First-principles data

| Crystal | Case | Theory | Remark | Isotropic ³¹P hyperfine coupling a [MHz] | Axial ³¹P hyperfine coupling b (A∥ = a + 2b) [MHz] |
|---|---|---|---|---|---|
| indium(III) phosphide (InP) | N_{P}-Va_{P} associate, charge 0, spin 1/2, about C1 symmetry, nucleus: P with 4 In at 2.54 to 2.63 Å, 6.3 Å from the atom with the most spin | HSE06 | this charge is never the stable one; the isotropic part lacks core polarization | 59.9 | 2.53 |
| gallium(III) phosphide (GaP) | point defect Ru_{Ga}, charge -1, spin 1, about C3v symmetry, nucleus: P with 4 Ga at 2.35 to 2.37 Å, 5.95 Å from the atom with the most spin, mean of 6 alike | r²SCAN on HSE06 geometries | the ground state is unsure; the isotropic part lacks core polarization | 42.2 | 3.77 |